Simulation summary

MVS predicts that an Y substitutional on La in LaPdSi [P213] (1 out of 8) has a density of states within about 0.4 eV of the Fermi energy of 0.478 states/eV per atom.
When TaP2 (NbAs2 type, C2/m) is measured, the density is 8.41 g/cm³. r2SCAN gives TaP2 (tantalum diphosphide) [P-1] an a of 3.294 Å, a unit-cell parameter b of 4.726 Å, a lattice parameter c of 6.800 Å, a density of 8.434 g cm⁻³, a mean distance to the closest neighbouring atom of 2.453 Å and a mean interatomic distance between tantalum and its 11 nearest neighbouring atoms of 2.757 Å.
HSE06 gives the (11-20) surface plane of HfZrO [P3m1] (d_slab = 8.1 Å) a calculated E_g of 0.00 eV.
PBEsol gives a Sn substitutional on Ti (site 1 of 4) in Ti4VC2N3 [R3m] (1 out of 16) a substitution energy of 6.78 eV.